| formula | space group | case | theory | result |
|---|---|---|---|---|
| AtCaF | P4/nmm | free-standing 2D crystal, number of layers: 3 | r2SCAN+D3(BJ) | cleavage energy Ecl 0.3 J/m² |
| indium chromium aluminum oxide In2CrAlO6 | R3 | - | OFR2 | cell volume per atom 11 Å^3/atom |